DFT results

gamma-InSe (space group R3m) (+1.6% uniaxial strain along [11-20]) was studied in PBE+D3(BJ), where its calculated minimum vertical band gap equals 0.196 eV. Experimentally, unstrained InSe (rhombohedral, R3m) has a smallest direct gap of 1.35 eV.